DFT results

Calculations on trigonal Bi3TeS2 (P-3m1, no. 164) with r2SCAN+rVV10 yield a relative change in cell parameter a (%) for a relative volume change of 1% of 0.08 and a % change in c per 1% change in cell volume of 0.84. Calculations on SnTaNbO6 (Cm) with r2SCAN+rVV10 yield a NN Nb–O separation of 1.79 angstrom, a NN Ta–O separation of 1.86 angstrom and a NN Sn–O separation of 2.21 angstrom.